Computed values

(111)-oriented polar orthorhombic Hf0.5Zr0.5O2 (space group Pca2_1) between short-circuited (0001)-oriented ruthenium electrodes, 6 cation planes thick, ordered alloy, hcp Ru strained to fit the film, abrupt single-domain model, polarization counted from cubic fluorite, with Sn in place of all the outermost cations at its top interface, polarized away from the top interface, at the interface that the polarization points away from by r²SCAN+rVV10 (remark: not checked against measurements; the film became distorted at an interface; the film reconstructed here) -> N_contacts/A for O(film)–Ru(electrode) 15.5 per nm², length of the shortest contact between oxygen in the film and ruthenium in the electrode 2.00 Å, average O–Ru contact length (O in the film, Ru in the electrode) 2.11 Å, N_contacts/A for Sn(film)–Ru(electrode) 11.0 per nm², length of the shortest contact between tin in the film and ruthenium in the electrode 2.67 Å, average Sn–Ru contact length (Sn in the film, Ru in the electrode) 3.03 Å